Calculated properties

| compound | symmetry | theory | result |
|---|---|---|---|
| U$_3$Co$_2$Si$_7$ | No. 65 | r2SCAN | density 8.69 g/cm³ |
| yttrium chromium borate | No. 155 | r2SCAN+U | nearest neighbours (B–O) 1.37 Å; nearest neighbours (Cr–O) 1.96 Å; nearest neighbours (Y–O) 2.34 Å |
| Rb$_9$Au$_3$O$_2$ | No. 164 | r2SCAN | colour CIELAB (L*) 28; colour CIELAB (a*) 6; colour CIELAB (b*) -12; colour CIELAB (C*) 14 |
| BiGaSeO$_6$ | No. 163 | r2SCAN | elastic constant (C11) 299 GPa; elastic constant (C12) 132 GPa; elastic constant (C13) 99.7 GPa; elastic constant (C33) 206 GPa; elastic constant (C44) 79.8 GPa; elastic constant (C15) 31.6 GPa |